Calculated properties

Task: estimate the PBEsol result for Y2PdSi (No. 38).
Answer: formation enthalpy -0.9 eV per atom

Q: What does r²SCAN give for AuCuCl6 (R-3)?
A: The formation enthalpy is -0.4 eV per atom.

Experiment gives Zn2GeO4 (hexagonal, R-3) a refractive index of 1.802 (at 589 nm, along c).
Task: estimate the G0W0+BSE result for zinc germanate (No. 121).
Answer: BSE refractive index at 589 nm 1.797

Task: estimate the SevenNet-0 (machine-learned potential) result for B19 WIr (No. 51) ((010) biaxial strain, ε = -0.75%).
Answer: frequency of the lowest Γ-point optical mode (negative values denote imaginary frequencies) 67.15 cm^-1

Task: estimate the M06 result for Au2CdSiS3Te (No. 8).
Answer: calculated smallest valence-to-conduction band gap at the same k-point 2.033 eV

Q: What does PBEsol give for NbMoCo2 (No. 65)?
A: The frequency of the lowest Γ-point optical mode (negative values denote imaginary frequencies) is 64.35 cm^-1, the electron-phonon coupling constant λ is 0.641 and the electronic mean free path at T = 300 K is 4.809 nm.

Task: estimate the PET-OMat-S (machine-learned potential) result for Ti4CdC2P (No. 187).
Answer: G_H 70.80 GPa, modulus of elasticity (Hill average) 180.1 GPa, elastic stiffness coefficient c11 243.1 GPa, elastic stiffness coefficient c12 76.60 GPa, elastic stiffness coefficient c13 76.34 GPa and elastic stiffness coefficient c33 239.3 GPa

Task: estimate the r²SCAN result for SnSi3CGe3 (No. 156) (remark: without LO-TO splitting).
Answer: highest optical phonon frequency at Γ 706 cm^-1